Computed values

When CdHg2S2Se (R3m, #160) (under biaxial strain of -2.25% in the (0001) plane) is calculated with HSE06, the volume per atom is 26.3 Å³ per atom. When Be5Fe (F-43m, #216) (-3% [001] uniaxial strain) is calculated with LDA, the volume per atom is 7.7 Å³ per atom.